Simulation summary

Compound & Case & Functional & Remark & Energy of desorption of the volatile reaction product [eV] \\
\hline
(0001) surface of β-Si$_3$N$_4$ covered with NH$_2$ (6.0 nm⁻²) and NH (6.0 nm⁻²) & reaction N-H* + N-B(NH2)2* → (N)2B(NH2)* + NH3 (condensation; following N-H* + BCl3 → N-BCl2* + HCl and then N-BCl2* + NH3 → N-BCl(NH2)* + HCl and then N-BCl(NH2)* + NH3 → N-B(NH2)2* + HCl; the grafted B is bonded to one NH of the surface), 1.50 nm² supercell & HSE06-D3(BJ)//r2SCAN+rVV10 with a ωB97M-V cluster correction & not checked against measurements; includes a rearrangement after desorption & -0.12 \\